Calculated properties

| Formula | Space group | System | Functional | Remark | Result |
|---|---|---|---|---|---|
| tetragonal Fe₃ZnAl₄ | #123 | substitutional Ga impurity at the Zn site (Ga_Zn), 1-in-4 replacement | r²SCAN | doubtful | lattice constant a 4.038 Å; lattice constant c 6.314 Å; mean distance from the doped site to its 14 nearest neighbours 2.803 Å; change in volume per atom 0.474 % |
| orthorhombic Pt₅PdZn₂ | #55 | substitutional Hg impurity at the Zn site (Hg_Zn), 1-in-8 replacement | r²SCAN | - | lattice constant a 5.516 Å; lattice constant b 11.06 Å; lattice constant c 3.917 Å; mean distance from the doped site to its 12 nearest neighbours 2.820 Å; change in volume per atom 1.432 % |
| orthorhombic La₅Ni₂Al | #69 | - | GGA-PBEsol | - | lattice constant a 11.13 Å; lattice constant b 11.16 Å; lattice constant c 13.32 Å |
| rhombohedral Zr₃N | #167 | - | r²SCAN | - | lattice constant a 5.671 Å; lattice constant c 15.73 Å |
| monoclinic Pb₄Sn₃S₄Se₃ | #8 | - | GGA-PBEsol | - | lattice constant a 7.245 Å; lattice constant b 4.187 Å; lattice constant c 24.07 Å |
| wurtzite-stannite Cu₂ZnGeS₄ | #31 | substitutional W impurity at the Ge site (W_Ge), 1-in-4 replacement | r²SCAN | - | lattice constant a 7.448 Å; lattice constant b 6.477 Å; lattice constant c 6.184 Å; mean distance from the doped site to its 4 nearest neighbours 2.303 Å; change in volume per atom 0.617 % |
| monoclinic Au₇Ag₃ | #12 | substitutional Cd impurity at the Ag site (Cd_Ag) (next to 2 Ag and 10 Au), Cd doping level: 16.7% | r²SCAN | - | lattice constant a 14.83 Å; lattice constant b 4.132 Å; lattice constant c 5.822 Å; mean distance from the doped site to its 12 nearest neighbours 2.922 Å; change in volume per atom 0.589 % |
| hexagonal Ti₆CuGa₂ | #189 | - | r²SCAN | - | lattice constant a 7.291 Å; lattice constant c 3.142 Å |
| monoclinic TiNbO₄ | #8 | substitutional N impurity at the O site (N_O) (site 7 of 9), N doping level: 8.33% | r²SCAN | - | lattice constant a 8.983 Å; lattice constant b 6.662 Å; lattice constant c 7.311 Å; mean distance from the doped site to its 3 nearest neighbours 1.957 Å; change in volume per atom 0.461 % |
| rock-salt InN | Fm-3m | Zn substituting for In, 1 in 16 | r²SCAN | - | lattice constant a 4.638 Å; mean distance from the doped site to its 6 nearest neighbours 2.318 Å; change in volume per atom -1.098 % |
| In3Al2P3Sb2 | Imm2 | - | HSE | - | lattice constant a 4.233 Å; lattice constant b 4.233 Å; lattice constant c 29.92 Å; density 4.553 g/cm³; mean distance to the nearest neighbour 2.549 Å; mean distance from In to its 4 nearest neighbours 2.637 Å |
| monoclinic ordered Cd₀.₈Zn₀.₂S | #8 | - | r²SCAN | - | lattice constant a 7.064 Å; lattice constant b 4.078 Å; lattice constant c 16.95 Å |
| hexagonal VSe₂ | #187 | substitutional Bi impurity at the Se site (Bi_Se) (site 1 of 4), 1-in-24 replacement | rVV10 | - | lattice constant a 3.411 Å; lattice constant c 25.08 Å; mean distance from the doped site to its 3 nearest neighbours 2.946 Å; change in volume per atom 0.952 % |
| paraelectric SnPS₃ | - | substitutional Si impurity at the P site (Si_P), 1-in-8 replacement | r²SCAN | - | lattice constant a 6.583 Å; lattice constant b 7.543 Å; lattice constant c 11.51 Å; mean distance from the doped site to its 4 nearest neighbours 2.142 Å; change in volume per atom -1.358 % |
| orthorhombic CaTi₂O₄ | #63 | substitutional Hf impurity at the Ca site (Hf_Ca), 1-in-6 replacement | r²SCAN | - | lattice constant a 3.083 Å; lattice constant b 9.667 Å; lattice constant c 10.02 Å; mean distance from the doped site to its 6 nearest neighbours 2.151 Å; change in volume per atom -0.111 % |
| orthorhombic CaCu₂O₄ | #53 | substitutional S impurity at the O site (S_O) (site 1 of 2), 1-in-16 replacement | HSE | - | lattice constant a 5.303 Å; lattice constant b 4.382 Å; lattice constant c 7.897 Å; mean distance from the doped site to its 2 nearest neighbours 2.095 Å; change in volume per atom 6.593 % |